## PtPd2NiSi4 (Pm), gold-on-palladium substitution (next to 2 Pd, 2 Pt and 6 Si), 12.5% Au doping
PW91 results
DOS near EF (about ±0.4 eV): 0.296 states/eV per atom

## Zr5CN4 (R-3m), neutral zirconium monovacancy (site 3 of 3), 30-atom simulation cell
DFT-LDA results
DOS near EF (about ±0.4 eV): 0.252 states/eV per atom

## Ni4InSb (P-6m2), neutral indium-on-antimony antisite defect, 36-atom simulation cell
r2SCAN meta-GGA results
DOS near EF (about ±0.4 eV): 0.628 states/eV per atom

## A15 Mo3Al (Pm-3n), neutral H interstitial, 32-atom cell
WC results
DOS near EF (about ±0.4 eV): 0.455 states/eV per atom

## Mo4Se3Te5 (Pm), Bi substituting for Mo (site 3 of 4), 1 in 8
r2SCAN meta-GGA results
DOS near EF (about ±0.4 eV): 0.398 states/eV per atom

## AlV3 (Fm-3m)
DFT (PBE) results
DOS near EF (about ±0.4 eV): 1.188 states/eV per atom

## ZrWSi (P31m), neutral zirconium-on-tungsten antisite defect, 27-atom simulation cell
vdW-DF results
DOS near EF (about ±0.4 eV): 0.767 states/eV per atom

## ZrTa3C4 (Pm-3m), silicon-on-carbon substitution (next to 4 Ta and 2 Zr), substituted fraction x = 1/16
DFT (PBE) results
DOS near EF (about ±0.4 eV): 0.317 states/eV per atom

## HfTiC2 (P4/mmm)
DFT (PBEsol) results
DOS near EF (about ±0.4 eV): 0.162 states/eV per atom

## Hf3VO8 (C2/m)
DFT (PBEsol) results
remark: doubtful
DOS near EF (about ±0.4 eV): 0.280 states/eV per atom
near-EF spin polarization: 99.29 %

## Li3FeN2 (C2/c)
revTPSS results
DOS near EF (about ±0.4 eV): 0.313 states/eV per atom
near-EF spin polarization: -52.08 %
highest spin magnetic moment among all atomic sites: 0.829 μB

## cubic Laves phase HfZn2, tantalum-on-hafnium substitution, 12.5% Ta doping
r2SCAN meta-GGA results
remark: doubtful
DOS near EF (about ±0.4 eV): 0.823 states/eV per atom

## SnGeSi (P3m1), boron-on-silicon substitution (next to 1 Ge and 3 Si), 25% B doping
SCAN results
DOS near EF (about ±0.4 eV): 0.193 states/eV per atom

## MnP-type NiSi, iron-on-nickel substitution, 25% Fe doping
DFT (PBEsol) results
DOS near EF (about ±0.4 eV): 0.322 states/eV per atom
near-EF spin polarization: 4.67 %
M_tot per cell: 0.447 μB
highest spin magnetic moment among all atomic sites: 0.528 μB

## Si2CGe (Pmn2_1), aluminum-on-silicon substitution (3-fold site), 12.5% Al doping
DFT (PBEsol) results
DOS near EF (about ±0.4 eV): 0.112 states/eV per atom

## Ag2NiSn (P4/nmm), cadmium-on-silver substitution (13-fold site), 12.5% Cd doping
r2SCAN meta-GGA results
DOS near EF (about ±0.4 eV): 0.413 states/eV per atom

## TiSi (Cmmm)
DFT (PBE) results
DOS near EF (about ±0.4 eV): 0.601 states/eV per atom

## ZrTa6C7 (R-3m), Mo substituting for Ta (site 1 of 3), 16.7% Mo
DFT (PBEsol) results
DOS near EF (about ±0.4 eV): 0.329 states/eV per atom

## ZrAl3 (C2/m), indium-on-aluminum substitution (site 2 of 3), substituted fraction x = 1/24
DFT (PBEsol) results
DOS near EF (about ±0.4 eV): 0.263 states/eV per atom

## LiPt6Pd (P4/mmm), gallium-on-lithium substitution, substituted fraction x = 1/4
DFT (PBE) results
DOS near EF (about ±0.4 eV): 1.058 states/eV per atom

## InGaAlBSb4 (Cm)
DFT (PBEsol) results
DOS near EF (about ±0.4 eV): 0.127 states/eV per atom

## NbSiC2 (R3m), boron-on-silicon substitution, substituted fraction x = 1/7
DFT (PBE) results
DOS near EF (about ±0.4 eV): 0.384 states/eV per atom

## Hf2CSn MAX phase
SCAN results
DOS near EF (about ±0.4 eV): 0.337 states/eV per atom

## cubic perovskite SrFeO3, lanthanum-on-strontium substitution, 25% La doping
DFT-LDA results
DOS near EF (about ±0.4 eV): 0.290 states/eV per atom
near-EF spin polarization: -42.04 %
M_tot per cell: 13.31 μB
highest spin magnetic moment among all atomic sites: 2.601 μB

## C15 HfW2, neutral tungsten monovacancy, 24-atom simulation cell
DFT (PBEsol) results
DOS near EF (about ±0.4 eV): 0.684 states/eV per atom

## Mo5B2Si (T2)
RPBE results
DOS near EF (about ±0.4 eV): 0.612 states/eV per atom

## Li4PtPdGa2 (R3m), germanium-on-gallium substitution (next to 4 Li, 1 Pd and 3 Pt), substituted fraction x = 1/8
DFT (PBE) results
DOS near EF (about ±0.4 eV): 0.327 states/eV per atom

## ordered Hf0.25Ti0.75N (R-3m), neutral hafnium monovacancy, 32-atom simulation cell
r2SCAN meta-GGA results
remark: doubtful: the average over energy may be far from the value at the Fermi level itself, and can even change the other way
DOS near EF (about ±0.4 eV): 0.354 states/eV per atom

## PtCuSn2 (P-6m2), neutral copper monovacancy, 32-atom simulation cell
DFT (PBEsol) results
DOS near EF (about ±0.4 eV): 0.393 states/eV per atom

## RuPdZnPb (P4mm), neutral Zn-on-Pb antisite, 32-atom cell
r2SCAN meta-GGA results
DOS near EF (about ±0.4 eV): 0.450 states/eV per atom

## VSn2MoO8 (Imm2)
DFT (PBEsol) results
DOS near EF (about ±0.4 eV): 0.311 states/eV per atom
near-EF spin polarization: 80.79 %
highest spin magnetic moment among all atomic sites: 1.481 μB
alloy formation enthalpy from the Immm parent compounds V3MoO8 and Sn3MoO8: 22.78 meV atom⁻¹

## Nb3Mo3Al2 (Pmm2), germanium-on-aluminum substitution (site 1 of 2), 25% Ge doping
DFT-LDA results
remark: doubtful
DOS near EF (about ±0.4 eV): 0.700 states/eV per atom